Calculated properties

We ran r²SCAN+rVV10 on the reaction HfCp(NMe2)3 → C11H22HfN3* + H* (by C-H scission; HfCp(NMe2)3 = (cyclopentadienyl)tris(dimethylamido)hafnium) at a full inhibitor layer of butanal (bound by butanal → C4H7O* + ½ H2; 4.0 per nm²), less one molecule per cell, on clean W(110) surface (1.48 nm² cell) and found that its Bader charge of the reacting W atom at the transition state is 0.26 e, its Bader charge of the reacting C atom at the transition state is 0.32 e and its Bader charge of the reacting H atom at the transition state is -0.03 e.